Computed values

According to r2SCAN, IrCoHfSc (111) (space group F-43m) (outermost layer half a layer of Co, subsurface Sc) has a work function of 3.2 eV.

At the r²SCAN+rVV10 level, Bi3Sr (111) (space group Pm-3m) (outermost layer Bi3Sr, subsurface Bi3Sr) shows a work function of 3.8 eV.

At the r2SCAN level, Ir2CaBa3O9 (10-10) (space group P-3m1) (outermost layer 2 O, subsurface BaIr) shows a work function of 4.9 eV.

According to r2SCAN, CoMnLaSi2 (103) (space group I-4m2) (outermost layer Co, subsurface Si) has a work function of 3.7 eV.

According to r2SCAN, Mn5GeB2 (101) (space group I4/mcm) (outermost layer B, subsurface Mn and Mn) has a work function of 4.4 eV.

At the r2SCAN level, D023 hafnium trialuminide (114) (space group I4/mmm) (outermost layer HfAl3, subsurface HfAl3) shows a work function of 4.3 eV.

According to r2SCAN, ScCu2O4 (211) (space group I41/a) (outermost layer O, subsurface O and ScO) has a work function of 5.5 eV.

According to r2SCAN, Mg24Er5 (211) (space group I-43m) (outermost layer 2 Mg, subsurface Er2Mg2) has a work function of 3.4 eV.

According to r2SCAN, the (010) surface of La2Y3Si4 (space group P21/c) (ending in LaY over Si) has a work function of 2.6 eV.

According to r2SCAN, the (010) surface of Ni7PdSi8 (space group P-1) (ending in Ni over Si, Si, Ni, Si and Pd) has a work function of 4.8 eV.

According to r2SCAN, Mn3Sr4Ge3O15 (10-10) (space group P63/m) (outermost layer O, subsurface Sr, O and SrO2) has a work function of 3.4 eV.

At the r2SCAN level, the (10-10) surface of C14 MoBe2 (space group P63/mmc) (ending in 2 Be over Mo2Be) shows a work function of 4.6 eV.

At the r2SCAN level, the (110) surface of Al2IrO6 (space group P42/mnm) (ending in O (out of 3 O) over 2 O (out of 3 O) and Al4Ir2O6) shows a work function of 6.9 eV.

According to r2SCAN, the (111) surface of Ta4CN3 (space group Pm-3m) (ending in CN3 over 4 Ta) has a work function of 5.8 eV.

At the r2SCAN level, AgPtMg2Ba (001) (space group I4mm) (outermost layer half a layer of Ag, subsurface Ba) shows a work function of 3.2 eV.

According to r2SCAN, the (001) surface of YFeRh4Ga2 (space group P4/mmm) (ending in half a plane of YGa over 2 Rh) has a work function of 2.7 eV.

According to r2SCAN, NiW2P3 (100) (space group C2/m) (outermost layer half a layer of P, subsurface P and W2P) has a work function of 4.8 eV.

According to r2SCAN, the (111) surface of B2 TaRu (space group Pm-3m) (ending in Ru over Ta) has a work function of 4.6 eV.

At the r2SCAN level, the (10-11) surface of BiZnF6 (space group P-31c) (ending in F over F, ZnF and Bi) shows a work function of 8.3 eV.

According to r2SCAN, Zr4GeSi (100) (space group P4/mcc) (outermost layer half a layer of Ge, subsurface Zr) has a work function of 4.1 eV.

According to r2SCAN, the (110) surface of PdSb2 (space group Pa-3) (ending in half a plane of Sb over PdSb) has a work function of 4.5 eV.

According to r2SCAN, ZnCo2Y6 (011) (space group Immm) (outermost layer Y, subsurface Co) has a work function of 3.0 eV.

At the r2SCAN level, In4Au3La (100) (space group P4/mmm) (outermost layer LaAuIn2, subsurface Au2In2) shows a work function of 3.9 eV.

At the r²SCAN+rVV10 level, the (110) surface of Hg3TeSe2 (space group Cc) (ending in Te over Hg and Te) shows a work function of 5.1 eV.